Computed values

Calculations on the (010) surface of Ta₃CN₂ (Amm2, orthorhombic) (9.2 Å film) with GGA-PBEsol yield a mean distance to the nearest neighbour of 2.042 Å, a distance between the film's outermost nuclei of 8.165 Å and a shortest distance between two atoms of 1.972 Å.

Calculations on the (010) surface of GeSiO4 (P21/c) (10.9 Å film) with PBE+D3 yield an ionization energy of 8.32 eV.

With GGA-PBEsol, we obtain for the (001) surface of B20 cobalt monosilicide (4.4 Å film) a mean distance to the nearest neighbour of 2.266 Å, a distance between the film's outermost nuclei of 2.821 Å and a shortest distance between two atoms of 2.254 Å.

Calculations on the (010) surface of PdNiGe₂ (Pmc2₁, orthorhombic) (6.0 Å film) with PET-OMat-S (machine-learned potential) yield a surface energy of 1.26 J/m2.

Calculations on a neutral Sr-site vacancy (site 2 of 2) in Sr₄MgZnN₄ (Cmmm, orthorhombic) (30-atom cell) with r²SCAN (remark: doubtful: the moment doesn't fit the electron count, so bands are partly filled on this k-mesh) yield a net spin moment of the cell of 1.829 μB and a largest spin moment on one atom of 0.347 μB.

With GGA-PBE, we obtain for SRO (Cmcm, orthorhombic) an energy of formation of -1.75 eV/atom.

Calculations on BaSrScTaO₆ (F4̄3m, cubic) with LDA yield a volume of 13.1 Å³/atom.

Calculations on hexagonal close-packed aluminum with r²SCAN yield a lattice constant a of 2.813 Å and a lattice constant c of 4.669 Å.

With GGA-PBEsol, we obtain for the (001) surface of Sc₂AlN₃ (Immm, orthorhombic) (4.6 Å film) a mean distance to the nearest neighbour of 2.082 Å, a distance between the film's outermost nuclei of 2.898 Å and a shortest distance between two atoms of 2.057 Å.

With SCAN, we obtain for the (010) surface of ZrPtGe₂ (Pmn2₁, orthorhombic) (12.5 Å film) a density of states within about 0.2 eV of the Fermi level of 0.487 states/eV per atom.

With PET-OMat-S (machine-learned potential), we obtain for BiSb₃Se₂Te₄ (Cm, monoclinic) (remark: doubtful: it includes the strain energy of another functional's geometry) an energy of formation of -0.20 eV/atom.

With GGA-PBEsol, we obtain for h-zirconium ruthenium phosphide (P6̄2m, hexagonal) a density of states within about 0.2 eV of the Fermi level of 0.605 states/eV per atom.